AlGa₈Ni₆ (R3̄), Ga-site Zn (ZnGa) (6-fold site), substitution level 1/16 by HISS → electronic density of states near the Fermi level (within about 0.4 eV) 0.203 states/eV per atom
Ge₂Nb₂Ti (P4/mbm) by LDA (VWN) → electronic density of states near the Fermi level (within about 0.4 eV) 0.453 states/eV per atom
Au₂PdSn₂ (C2/c), neutral interstitial Pd (Pdᵢ), 30-atom supercell by PBEsol → electronic density of states near the Fermi level (within about 0.4 eV) 0.348 states/eV per atom
B2 CoGa (Pm-3m), Ca substituting for Ga, 12.5% Ca by optB88-vdW → electronic density of states near the Fermi level (within about 0.4 eV) 0.542 states/eV per atom
Au₂RhZn₃ (P4/mmm), neutral Au-on-Rh antisite (AuRh), 24-atom supercell by TASK → electronic density of states near the Fermi level (within about 0.4 eV) 0.257 states/eV per atom
La4PAsSb2 (P2/m), S substituting for Sb (site 2 of 2), 1 in 8 by BEEF-vdW → electronic density of states near the Fermi level (within about 0.4 eV) 0.185 states/eV per atom
Al₂Co₂Cu (R3̄m), neutral Cu monovacancy (VCu), 35-atom supercell by SOGGA11 → electronic density of states near the Fermi level (within about 0.4 eV) 1.104 states/eV per atom, spin polarization P close to the Fermi level -39.58 %, net spin magnetisation per cell 12.76 Bohr magnetons, highest spin moment of any atom 1.029 Bohr magnetons
MgTiPd (P4/nmm), Nb substituting for Ti, 1 in 8 by HSE06 → electronic density of states near the Fermi level (within about 0.4 eV) 0.432 states/eV per atom